Calculated properties

Within rSCAN, Al$_3$O$_7$P [R3m] is found to have a direction-averaged hole mass m$_h$ (harmonic mean) of 2.737 mₑ. Within PBEsol, AlLa$_2$MnO$_6$ [P4/mmm] (remark: doubtful) is found to have a min. optical phonon freq. at Γ (imag. as negative) of -101.7 cm^-1. WTi4 [C2/m] was studied in MACE-MPA-0 (machine-learned potential) (remark: without LO-TO splitting), where its top zone-centre optical mode equals 208 cm^-1. Within LAK, Hf$_2$MoO$_8$Zr [P$\bar{4}$2m] (remark: doubtful) is found to have a direction-averaged hole mass m$_h$ (harmonic mean) of 1.565 mₑ. Within PBEsol+SOC, AsCrS$_4$ [C2/m] (C2 starting geometry) is found to have a magnetic moment of 0.5 μ_B/atom. CoCs$_5$O$_2$S [P4/mmm] was studied in PBEsol+SOC, where its highest spin moment of any atom equals 1.714 μ_B and its largest orbital moment magnitude on any atom equals 0.028 μ_B. Hf$_9$Ni$_{11}$ [I4/m] (at a pressure of 2 GPa) was studied in HSE12s, where its calculated bandgap equals 0.0 eV. Within HSEsol+SOC, C$_4$Nb$_2$TaTi [P3m1] is found to have a calculated bandgap of 0.0 eV. Mg8Cu5AuGe2 [C2/m] (at 8 GPa) was studied in r2SCAN, where its volume per atom equals 15 Å3/atom. PtSi$_2$ [Pnnm] was studied in HSE06, where its θ$_D$ from elastic constants equals 414.7 K. OsGaO4 [P21/c] was studied in rMS-RPBEl, where its density of electronic states g(E) within roughly 0.4 eV on either side of the Fermi level equals 0.547 states/eV per atom. FeIr$_2$W [P4/mmm] (cell parameters taken from NbFeIr$_2$) was studied in PBEsol+DMFT, where its calculated bandgap equals 0.0 eV. Within PET-MAD-S 1.6 (machine-learned potential), Mg4La2AuAg [Amm2] (+1.2% biaxial strain in the (010) plane) is found to have a total energy per atom referenced to zero strain of 1.333 meV per atom and an average in-plane stress (tensile positive) of 0.659 GPa. CrSSe [P3m1] was studied in LDA, where its volume per atom equals 17 Å3/atom. C$_6$Cs$_2$N$_6$NaRu [Fm$\bar{3}$m] was studied in SCAN+rVV10, where its calculated bandgap equals 0.0 eV. CuInMgTe$_3$ [Cm] was studied in LDA, where its effective mass of electrons equals 0.07 mₑ.